{"formula": "P2S3", "sg": "P21/c", "xc": "r²SCAN+D3(BJ)", "remark": "doubtful", "hole mass (harmonic mean over directions) [m_e]": 1.429}
{"formula": "C7H7NO2Te4", "sg": "P21/c, monoclinic", "xc": "PBEsol+D3(BJ)", "hole mass (harmonic mean over directions) [m_e]": 1.398}